{"formula": "pristine (-111) facet of m-ZrO2", "case": "surface Zr atom (bonded to 6 O, and to O of the adsorbate; 1.4 Å below the adsorbate-free surface's top heavy atom) beside intact adsorbed MoO2Cl2, areal coverage of 0.75 per square nanometer", "xc": "PBEsol ΔSCF on r²SCAN+rVV10 geometries", "remark": "its lab check passed, but had no case like this; at best metastable, as a reacted form is lower; less sure for a transition metal in a compound", "Zr 3d5/2 chemical shift referenced to the substrate's own Zr 3d5/2 line [eV]": -0.08}